First-principles data

Compound  Space group  Case  Functional  Remark  Result
bronze-phase TiO₂  -  Er at the Ti position (6-fold site), 1 in 12  r2SCAN meta-GGA  -  total spin magnetic moment of the cell 4 μB; largest local magnetic moment (spin contribution) 3.306 μB
layered hexagonal MgMoN₂  -  Lu at the Mo position, 1 in 8  DFT-LDA  doubtful  total spin magnetic moment of the cell 0.435 μB; largest local magnetic moment (spin contribution) 0.090 μB
scheelite-type SrMoO4  I41/a  H substituting for O, 12.5% H  GGA-PBEsol  -  total spin magnetic moment of the cell 1 μB
AgBC₄N₄  P-43m  Cl at the C position, 1 in 12  r²SCAN+D3(BJ)-ATM  -  total spin magnetic moment of the cell 1 μB; largest local magnetic moment (spin contribution) 0.616 μB
PbSe₂  I4/mcm  C at the Se position, 6.25% C  r2SCAN meta-GGA  -  total spin magnetic moment of the cell 1.926 μB; largest local magnetic moment (spin contribution) 0.534 μB
Ba₃Au₂Zn₂As₄  P-3m1  Cd at the Au position, 1 in 6  GGA-PBEsol  doubtful: the moment doesn't fit the electron count, so bands are partly filled on this k-mesh  total spin magnetic moment of the cell 0.556 μB; largest local magnetic moment (spin contribution) 0.014 μB
antiperovskite MgCo₃C  -  Li at the Mg position, 1 in 8  r²SCAN+rVV10  doubtful  total spin magnetic moment of the cell 13.6 μB
ilmenite NiTiO₃  -  Cu at the Ni position, 25% Cu  TM  not the ground state  total spin magnetic moment of the cell 7 μB; largest local magnetic moment (spin contribution) 1.610 μB